DFT results

DFT-r2SCAN gives Si substituting for Al at the Σ5 (210)[001] symmetric tilt grain boundary in L12 Al3Sc (substituting on the most open Al site, one solute atom per 1.12 nm²) (remark: not checked against measurements) an energy change on moving the solute from a substitutional site in bulk Al<sub>3</sub>Sc to the segregation site of -0.05 eV.